Task: estimate the Boltzmann equation in PET-MAD (on a structure that the potential relaxed and DFT didn't) result for AuRhO2 (R-3m) (temperature: 300).
Answer: free path beyond which half of the heat is carried at 300 K by the Boltzmann equation in a learned potential 135.3 nm

Q: What does Boltzmann equation in PET-OMat (on a structure that the potential relaxed and DFT didn't) give for rhombohedral PbHfB₂O₆ (R-3, #148) (temperature: 300)?
A: The free path beyond which half of the heat is carried at 300 K by the Boltzmann equation in a learned potential is 4.4 nm.

Q: What does Boltzmann equation in PET-OMAD (on a structure that the potential relaxed and DFT didn't) give for tetragonal GaSi₂As (I-42d, #122) (temperature: 300)?
A: The free path beyond which half of the heat is carried at 300 K by the Boltzmann equation in a learned potential is 349.0 nm.

Task: estimate the Boltzmann equation in PET-MAD (on a structure that the potential relaxed and DFT didn't) result for monoclinic Mg₄PtO₆ (C2/m, #12) (temperature: 300, grain: 20).
Answer: free path beyond which half of the heat is carried at 300 K by the Boltzmann equation in a learned potential 41.5 nm and mean lattice thermal conductivity in grains of 20 nm at 300 K by the Boltzmann equation in a learned potential 4.1 W/(m K)

Q: What does Boltzmann equation in PET-MAD (on a structure that the potential relaxed and DFT didn't) give for tetragonal Hf₂ZrGeO₈ (I-42m, #121) (temperature: 300)?
A: The free path beyond which half of the heat is carried at 300 K by the Boltzmann equation in a learned potential is 4.9 nm.

Q: What does Boltzmann equation in PET-MAD (on a structure that the potential relaxed and DFT didn't) give for orthorhombic RbCaSb (Pnma, #62) (temperature: 300)?
A: The free path beyond which half of the heat is carried at 300 K by the Boltzmann equation in a learned potential is 24.5 nm.

Task: estimate the Boltzmann equation in PET-MAD (on a structure that the potential relaxed and DFT didn't) result for monoclinic Au₂ScInS₄ (P2/m, #10) (temperature: 300).
Answer: free path beyond which half of the heat is carried at 300 K by the Boltzmann equation in a learned potential 81.3 nm

Q: What does Boltzmann equation in PET-OMAD (on a structure that the potential relaxed and DFT didn't) give for Si2BAs (I-42d) (temperature: 300)?
A: The free path beyond which half of the heat is carried at 300 K by the Boltzmann equation in a learned potential is 314.7 nm.

Q: What does Boltzmann equation in PET-MAD (on a structure that the potential relaxed and DFT didn't) give for LuZnAsO (R-3m) (temperature: 300)?
A: The free path beyond which half of the heat is carried at 300 K by the Boltzmann equation in a learned potential is 21.3 nm.

Task: estimate the Boltzmann equation in PET-OMAD (on a structure that the potential relaxed and DFT didn't) result for trigonal HfTeSe (P3m1, #156) (temperature: 300).
Answer: free path beyond which half of the heat is carried at 300 K by the Boltzmann equation in a learned potential 35.9 nm